compound & case & functional & remark & E_act (adsorbed reactants → TS) [eV] & overall reaction barrier, taken as the greatest climb from any state to a later one on the energy profile including desorption [eV] \\
\hline
amorphous SiO2 with 4.1 OH per nm² & etch step (*O)2SiF2 + HF(g) + iPrOH(g) → (*O)SiF3 + *OH + CH3(CH(CH3)(OH))(g) (HF breaking the Si-O back bond, with iPrOH as the proton's relay; once the site has reacted with 1 HF), at the Si that starts bonded to F at 1.57, F at 1.58, O at 1.60 and O at 1.61 Å, whose 1.61 Å bond breaks, 1.45 nm² cell & HSE06-D3(BJ)//r²SCAN+rVV10 with a ωB97M-V cluster correction & r2SCAN+rVV10 missed its lab check on barriers; one patch of a glass that a learned potential made; one site of one small amorphous model; the surface is metastable, as it has a lower form & 0.63 & 1.01 \\